formula, symmetry, theory, net magnetization [μ_B/atom]
TlSc4S3, P63/mmc, r2SCAN, 0.00
Sc4AsS3, "I4/mmm, no. 139", PBEsol, 0.00